## trigonal InCuPd₂ in P3m1, (112̄0) surface plane, thickness t = 8.7 Å
HSE results
work function: 4.10 eV

## tetragonal TiSc₄N₅ in I4/mmm, neutral scandium vacancy defect (v_Sc) (site 2 of 2), pure-element reservoirs, 50-atom supercell
HSE results
remark: doubtful: it includes the strain energy of another functional's geometry
E_form: 5.58 eV

## triclinic Al₂Cs₂As₂O₉ in P1̄, silicon substituting for arsenic (Si_As), on 1 of 4 sublattice sites
HSE results
lattice parameter along the a axis: 5.116 angstrom
b-axis lattice constant: 7.301 angstrom
c-axis length: 8.243 angstrom
mean dopant-site bond length (CN = 4): 1.624 angstrom
ΔV/V (per-atom volumes): -0.304 %

## tetragonal PbGe₃Te₁₂ in I4/mmm
PET-MAD-S 1.6 (machine-learned potential) results
average volume per atom: 30.8 A^3/atom